Computed values

ordered Ge0.0625Si0.9375 [Cm, no. 8], P incorporated on the Si sublattice (P_Si) (site 3 of 15), 1 in every 45 substituted / WC (remark: doubtful: it includes the strain energy of another functional's geometry) / substitution energy E_sub 0.20 eV
B20 CoSi, Ge incorporated on the Si sublattice (Ge_Si), 1 in every 16 substituted / PET-OMat-S+D3(BJ) (machine-learned potential) / substitution energy E_sub 1.07 eV
Cu3Ni(1 1 1) surface [Pm-3m, no. 221], 6.1 Å slab / GGA-PBEsol / E_surf 1.80 J/m2
Si3CGe2(11-20) surface [P3m1, no. 156], 5.4 Å slab / PET-OMat-S (machine-learned potential) / E_surf 0.69 J/m2
rock-salt NbC(0 0 1) surface, 4.4 Å slab / GGA-PBEsol (remark: doubtful) / work function 3.43 eV [observed: NbC (Fm-3m): work function = 4.02 eV (298 K)]
TaWS2Se2 [P3m1, no. 156], Sb incorporated on the Se sublattice (Sb_Se) (next to 3 W), 1 in every 8 substituted / rVV10 / electronic density of states near the Fermi level (within about 0.4 eV) 0.596 states/eV per atom
rock-salt RbBr(1 1 0) surface, 9.7 Å slab / LDA / E_surf 0.33 J/m2
NaHTeO4 [P21/c] / GGA-PBE / unit-cell parameter a 5.573 Å / b 8.393 Å / lattice parameter c 9.427 Å / conventional unit cell angle β 109.2 degrees
β-Nb2N [P-31m, no. 162] / r²SCAN / electronic density of states near the Fermi level (within about 0.4 eV) 0.396 states/eV per atom
CoNiCu2Al6 [P3m1], (11-20) surface, 8.1 Å film / r²SCAN / calculated energy band gap 0.00 eV
Cd2Zn3S5 [R3m], (11-20) surface, 3.9 Å film / MACE-MPA-0 (machine-learned potential) / E_surf 0.25 J/m2
ordered Al0.5Ga0.5N(10-10) surface [R-3m, no. 166], 4.3 Å slab / GGA-PBEsol / E_vac − E_VBM 3.98 eV